Calculated properties

crystal; space group; system; theory; remark; result; observed
Mo1 Nb2 Zn1; No. 123; under uniaxial strain of -0.75% in the [110] direction; PBEsol+SOC; -; DOS within ~0.2 eV of EF 0.505 states/eV per atom; -
Co1 Mg1; No. 221; -; LDA; -; E_f 0.2 eV atom⁻¹; -
C1 Mo3 N1 Nb1; No. 44; -; SevenNet-0 (machine-learned potential); without LO-TO splitting; top zone-centre optical mode 557 cm⁻¹; -
Pd3 Si2; No. 166; (0001) in-plane biaxial strain of -1.2%; TM; -; "DOS within ~0.2 eV of EF 0.457 states/eV per atom; average in-plane stress (tensile positive) -3.770 GPa"; -
Mg1 Pb1 Sr2 Te4; No. 10; -; LDA; -; calculated direct band gap 1.675 eV; -
magnesium indium telluride; No. 111; -; HSE06; -; softest optical mode frequency at q = 0 (negative if unstable) 45.33 cm⁻¹; -
Al1 O6 Sc1 Y2; No. 12; -; LDA; -; average volume per atom 11 Å3/atom; -
In4 N1 Sb3; No. 156; -; PBEsol; -; softest optical mode frequency at q = 0 (negative if unstable) 23.11 cm⁻¹; -
lithium hydroselenide; No. 9; under uniaxial strain of -1.6% in the [001] direction; PBEsol; without LO-TO splitting; top zone-centre optical mode 2231 cm⁻¹; -
ordered LiIn0.5Ga0.5Se2; No. 82; -; r2SCAN+D3(BJ); without LO-TO splitting; top zone-centre optical mode 370 cm⁻¹; -
O4 Sb1 Y1; No. 88; -; MACE-MPA-0 (machine-learned potential); -; softest optical mode frequency at q = 0 (negative if unstable) 83.11 cm⁻¹; -
Hf1 In2 Mg1 O6; No. 146; under uniaxial strain of -3% in the [11-20] direction; HSEsol; -; calculated direct band gap 4.152 eV; -
Hf1 Mo1 O8 W1; No. 156; -; PBEsol; doubtful: it includes the strain energy of another functional's geometry; ΔH_mix relative to HfW2O8 (P-3m1) and HfMo2O8 (P-3m1) 0.026 meV per atom; -
B1 Ga1 N1 P1; No. 156; pressurized to 2 GPa; r2SCAN; -; "a 3.176 Å; c 5.342 Å; mass per unit volume 4.465 g/cm³; average nearest-neighbor distance 1.774 Å; d_min(P–first shell) 1.974 Å; longest P–X distance (X = first-shell neighbor) 1.974 Å"; -
Ir1 P1 Sb1; No. 14; (001) in-plane biaxial strain of -3%; SevenNet-0 (machine-learned potential); -; average volume per atom 19 Å3/atom; -
Al1 Cu1 Mo2; No. 123; -; r2SCAN; -; "DOS within ~0.2 eV of EF 0.452 states/eV per atom; average Fermi velocity 5.944 10⁵ m/s; orientationally averaged unscreened plasma frequency 6.125 eV; unscreened plasma energy in the basal plane 6.698 eV; ħω_p,c 4.777 eV; ρ0λ averaged over transport directions 9.482 10⁻¹⁶ Ω m²"; -
Br1 Cl1 Cu1 Li4 N1; No. 44; -; PBEsol; doubtful; static dielectric constant κ 9; -
silver gallate; No. 122; under uniaxial strain of +1.2% in the [110] direction; HSE06; -; "calculated direct band gap 1.776 eV; total energy per atom referenced to zero strain 0.480 meV per atom; σ_uniaxial (tensile > 0) 0.922 GPa"; unstrained AgGaO2 (β, cristobalite structure, Pna21): band gap = 2.18 eV
Mo2 Te6 Ti1; No. 148; -; r2SCAN+rVV10; -; "mass per unit volume 7.061 g/cm³; average nearest-neighbor distance 2.733 Å; a 6.227 Å; c 21.12 Å; avg. NN distance at the Mo site (6 neighbors) 2.745 Å"; -
ordered Ba2Sb0.5P0.5; No. 63; -; PBEsol; doubtful; DOS within ~0.4 eV of EF 0.630 states/eV per atom; -
Ge5 S2 Sn1 Te4; No. 8; -; PET-MAD-S 1.6 (machine-learned potential); -; average volume per atom 27 Å3/atom; -
Pb6 S5 Se1; No. 12; -; HSE06; -; calculated bandgap 0.8 eV; -
Nb2 Sb3 Ta1; No. 44; -; HSEsol; -; average volume per atom 20 Å3/atom; -
L10 AuCu; No. 123; under uniaxial strain of -0.8% in the [001] direction; HSE06; doubtful; average Fermi velocity 12.98 10⁵ m/s; -
CuInSTe; I212121; -; PET-OMAD-S (machine-learned potential); -; average volume per atom 25 Å3/atom; -
C1 N3 Nb2 Ta2; No. 6; -; r2SCAN; -; calculated bandgap 0.0 eV; -
PdGe2; Pnnm; -; r2SCAN; -; "mass per unit volume 7.923 g/cm³; average nearest-neighbor distance 2.520 Å; a 5.923 Å; unit-cell edge length b 6.148 Å; c 2.897 Å; avg. NN distance at the Pd site (6 neighbors) 2.541 Å"; -
V1 W1; No. 227; (111) in-plane biaxial strain of -0.75%; WC; -; "DOS within ~0.2 eV of EF 0.897 states/eV per atom; average Fermi velocity 5.099 10⁵ m/s"; -
S1 Se1 Zr1; No. 156; -; optB88-vdW; -; average volume per atom 24 Å3/atom; -
Se3 Sn1 Tl1; No. 162; -; rMS-RPBEl; doubtful: it includes the strain energy of another functional's geometry; E_f -0.1 eV atom⁻¹; -
ordered TiNiGe0.5Si0.5; No. 99; -; MACE-MPA-0 (machine-learned potential); -; average volume per atom 14 Å3/atom; -
Au1 Li1 O2 Te2 Y2; No. 115; -; LDA; -; average volume per atom 19 Å3/atom; -